First-principles data

formula & case & functional & remark & thermochemical threshold at 0 K [eV] \\
\hline
the gas-phase dissociative electron attachment e⁻ + ZrCl3(NC4H8) → ZrCl2(NC4H8)⁻ + Cl & ligand: pyrrolidino & PBE0-D3(BJ)//ωB97X-D3(BJ) & not checked against measurements & 4.32 \\
ionizing electron–Ni(NH$_2$)$_2$ collision producing Ni(NH$_2$) + NH$_2$⁺ + 2e in the gas phase & - & B2GP-PLYP-D3(BJ)//ωB97X-D3(BJ) & not checked against measurements; spin-contaminated; an electronic state is unsure & 14.88 \\
the gas-phase dissociative ionization e⁻ + NiI → Ni⁺ + I + 2 e⁻ & - & ωB97M-V//ωB97X-D3(BJ) & not checked against measurements; includes a large, rough spin-orbit shift & 10.46 \\
the gas-phase dissociative electron attachment e⁻ + Sn(nBu)Cl3 → Sn(nBu)Cl2 + Cl⁻ & - & r2SCAN-D4//ωB97X-D3(BJ) & not checked against measurements & 0.14 \\
gas-phase dissociative ionization e⁻ + SbH2Et → SbHEt⁺ + H + 2 e⁻ & - & r2SCAN-D4//ωB97X-D3(BJ) & not checked against measurements & 10.51 \\
gas-phase dissociative ionization e⁻ + HfCl2(OtBu) → HfCl(OtBu) + Cl⁺ + 2 e⁻ & - & ωB97M-V//ωB97X-D3(BJ) & not checked against measurements; the spin-orbit correction may lower a closed shell slightly too much & 18.02 \\
the gas-phase dissociative ionization e⁻ + AlMe2(SiMe3) → AlMe2 + SiMe3⁺ + 2 e⁻ & - & PBE0-D3(BJ)//ωB97X-D3(BJ) & not checked against measurements & 9.06 \\
loss of Br⁻ from AlFBr on gas-phase electron attachment to leave neutral AlF & - & PBE0-D3(BJ)//ωB97X-D3(BJ) & not checked against measurements & -0.90 \\
the gas-phase dissociative ionization e⁻ + IrCp(thf) → Ir(thf)⁺ (rearranged) + Cp + 2 e⁻ & thf: tetrahydrofuran & r2SCAN-D4//ωB97X-D3(BJ) & not checked against measurements; a ground state's spin is unsure & 8.38 \\
gas-phase ion-pair formation e⁻ + SH(NEtMe) → S(NEtMe)⁺ + H⁻ + e⁻ & - & B2GP-PLYP-D3(BJ)//ωB97X-D3(BJ) & not checked against measurements & 9.83 \\
the gas-phase ion-pair formation e⁻ + ZrF(OH)3 → ZrF(OH)2⁺ + OH⁻ + e⁻ & - & ωB97M-V//ωB97X-D3(BJ) & not checked against measurements & 10.52 \\
dissociative ionization channel e⁻ + RuI$_2$(CO)$_4$ → RuI$_2$(CO)$_3$⁺ + CO + 2e⁻ (gas phase, rearranged cation) & - & ωB97M-V//ωB97X-D3(BJ) & not checked against measurements & 9.54 \\
the gas-phase ion-pair formation e⁻ + SiH3(tBu) → SiH3⁻ + tBu⁺ + e⁻ & - & CCSD(T)//ωB97X-D3(BJ) & not checked against measurements & 8.80 \\
loss of I⁻ from MgI(NH$_2$) on gas-phase electron attachment to leave neutral Mg(NH$_2$) & - & B2GP-PLYP-D3(BJ)//ωB97X-D3(BJ) & not checked against measurements & 0.58 \\
dissociative attachment of a free electron to NiFCl (gas phase, products NiCl⁻ and F) & - & r2SCAN-D4//ωB97X-D3(BJ) & not checked against measurements; a ground state's spin is unsure & 3.47 \\
gas-phase dissociative ionization e⁻ + ZrF4(SMe2) → ZrF4⁺ + Me2S + 2 e⁻ & - & B2GP-PLYP-D3(BJ)//ωB97X-D3(BJ) & not checked against measurements & 14.84 \\